First-principles data

We ran HSE06 with spin–orbit coupling on rhombohedral HgCd₂O₃ (space group R3̄m) and found that its thermopower of the undoped material at 900 K assuming DOS-proportional scattering is -699 uV/K.
We ran DFT (r2SCAN) on tetragonal BiGaCrO₆ (space group P4₂nm) (remark: without LO-TO splitting) and found that its top zone-centre optical mode is 734 1/cm.
When CaZn2 (space group Imma) is calculated with DFT (r2SCAN), the Ca RMS displacement per axis at 0 K is 0.055 Å and the Zn RMS displacement per axis at 0 K is 0.050 Å.
We ran DFT (r2SCAN) on cubic Zr₆Pt₇Al₁₆ (space group Fm3̄m) and found that its Zr RMS displacement per axis at 0 K is 0.037 Å, its Pt RMS displacement per axis at 0 K is 0.030 Å and its Al RMS displacement per axis at 0 K is 0.049 Å.
When YPd2B2C (space group I4/mmm) is calculated with DFT (r2SCAN), the phonon cut-off frequency ν_max is 1363 1/cm, the average phonon frequency is 334 1/cm, the Debye temperature from the first moment of the phonon density of states is 642 K, the width of the largest phonon bandgap is 450 1/cm, the ZPVE is 62.2 meV per atom and the specific heat at constant volume at 298 K is 0.357 J/(g K).
We ran r²SCAN+U on MgCrF4 (space group C2/c) (at 300 K) and found that its κL is 4.4 W m⁻¹ K⁻¹, its lattice thermal conductivity κ_pure of isotopically pure material is 4.4 W m⁻¹ K⁻¹, its lattice thermal conductivity κL for 100 nm grains is 3.5 W m⁻¹ K⁻¹, its phononic thermal diffusivity is 1.5 mm²/s, its heat capacity at constant volume (Cv) is 2.90 MJ/(m³ K) and its heat-capacity-weighted anharmonic phonon linewidth as a percentage of frequency is 2.5.
When TbN (space group Fm-3m) is calculated with r²SCAN with spin–orbit coupling (remark: The undoped crystal's own electrons and holes change the coefficient by 10 μV/K or more up to 10¹⁹ per cm³ at 600 K and up to 10²⁰ at 900 K, and the second set's often at heavier doping and lower temperature too. Those values, of which some even have their sign reversed, hang on the gap, and on giving electrons and holes the same relaxation time. r2SCAN usually makes a gap too narrow. In the DFT code and without spin-orbit coupling, HSE06 gives these bands a gap of 0.79 eV), the intrinsic σ/τ at room temperature is 0.0076 ×10¹⁸ per Ω m s, the intrinsic σ/τ at 600 K is 0.42 ×10¹⁸ per Ω m s and the intrinsic σ/τ at 900 K is 2.2 ×10¹⁸ per Ω m s.
When monoclinic bismuth diselenide (space group C2/m) is calculated with r²SCAN+rVV10, the mean atomic volume is 27.8 Å3/atom.
We ran HSE06 with spin–orbit coupling on positive charge carriers (holes) in orthorhombic ordered CdTe₀.₇₅Se₀.₂₅ (space group Pmm2) and found that its maximum S²σ/τ at room temperature is 5.9 ×10¹⁰ W/(m K² s), its maximum S²σ/τ at 600 K is 16 ×10¹⁰ W/(m K² s) and its maximum S²σ/τ at 900 K is 27 ×10¹⁰ W/(m K² s).
When La2GeI2 (space group R-3m) is calculated with r²SCAN+rVV10, the E above hull is 0.0 meV per atom, the E_coh per atom is 4.58 eV atom⁻¹, the ρ_calc is 5.35 g/cm^3 and the formation energy per atom including spin-orbit coupling is -1.483 eV atom⁻¹.
We ran HSE06 with spin–orbit coupling on positive charge carriers (holes) in B1 caesium hydride and found that its maximum S²σ/τ at room temperature is 14 ×10¹⁰ W/(m K² s), its maximum S²σ/τ at 600 K is 37 ×10¹⁰ W/(m K² s) and its maximum S²σ/τ at 900 K is 64 ×10¹⁰ W/(m K² s).
We ran DFT (r2SCAN) on LaAs2P3 (space group P21/m) (at 600 K) and found that its κ_lat (a axis) is 0.74 W m⁻¹ K⁻¹, its κL along b is 1.5 W m⁻¹ K⁻¹ and its lattice part of the thermal conductivity along c is 1.4 W m⁻¹ K⁻¹.
We ran DFT (r2SCAN) on SrGaPO (space group P63mc) and found that its dominant Raman mode frequency is 286 1/cm, its strongest Raman peak area as % of total spectral area is 41, its scattering efficiency of the strongest Raman-active phonon is 260 ×10⁻⁹ per cm per sr, its Raman scattering efficiency dS/dΩ summed over all modes is 630 ×10⁻⁹ per cm per sr and its mean ε∞ is 6.24.
We ran DFT (r2SCAN) on GdVO4 (space group I41/amd) (at 300 K) and found that its frequency ω at which the normalized cumulative κL reaches 50% is 62 1/cm and its frequency ω at which the normalized cumulative κL reaches 90% is 163 1/cm.
We ran r²SCAN with spin–orbit coupling on holes in Ba3SiS5 (space group Pnma) and found that its S at carrier concentration 1e+18 cm⁻³ and T = 900 K is 794 uV/K, its S at carrier concentration 1e+19 cm⁻³ and T = 900 K is 596 uV/K, its S at carrier concentration 1e+20 cm⁻³ and T = 900 K is 398 uV/K and its S at carrier concentration 1e+21 cm⁻³ and T = 900 K is 198 uV/K.
When monoclinic CrNb₂S₆ (space group C2/m) is calculated with r²SCAN+rVV10, the phonon cut-off frequency ν_max is 410 1/cm, the average phonon frequency is 235 1/cm, the Debye temperature from the first moment of the phonon density of states is 451 K, the width of the largest phonon bandgap is 0 1/cm, the ZPVE is 43.7 meV per atom and the specific heat at constant volume at 298 K is 0.462 J/(g K).
When SrCaPb (space group Pnma) is calculated with DFT (r2SCAN), the Sr phonon band center is 86 1/cm, the Ca phonon band center is 155 1/cm and the Pb phonon band center is 65 1/cm.
When orthorhombic perovskite gadolinium orthogallate (at 600 K) is calculated with DFT (r2SCAN), the frequency ω at which the normalized cumulative κL reaches 50% is 64 1/cm and the frequency ω at which the normalized cumulative κL reaches 90% is 253 1/cm.
We ran r²SCAN+rVV10 on trigonal Mo₃Te₄S₂ (space group P3m1) (remark: has imaginary modes; may be too low, without LO-TO splitting) and found that its phonon cut-off frequency ν_max is 425 1/cm.
When orthorhombic Cd₂GeAs₄ (space group Pnma) is calculated with HSE06 with spin–orbit coupling, the thermopower of the undoped material at 600 K assuming DOS-proportional scattering is -437 uV/K and the thermopower of the undoped material at 900 K assuming DOS-proportional scattering is -257 uV/K.
When tetragonal PrCu₄Al₈ (space group I4/mmm) is calculated with DFT (r2SCAN), the energy of the highest-frequency phonon mode is 46 meV.
We ran r²SCAN+rVV10 on trigonal SrMg₂As₂ (space group P3̄m1) (remark: without LO-TO splitting) and found that its top zone-centre optical mode is 276 1/cm.
We ran DFT (r2SCAN) on cubic TaMnFeGe (space group F4̄3m) (remark: signs depend on the cell's orientation) and found that its piezoelectric strain tensor component d14 is -1.3 pC/N.
We ran r²SCAN with spin–orbit coupling on electrons in LaAgSeS (space group R-3m) and found that its S at carrier concentration 1e+18 cm⁻³ and T = 600 K is -537 uV/K, its S at carrier concentration 1e+19 cm⁻³ and T = 600 K is -342 uV/K, its S at carrier concentration 1e+20 cm⁻³ and T = 600 K is -173 uV/K and its S at carrier concentration 1e+21 cm⁻³ and T = 600 K is -81 uV/K.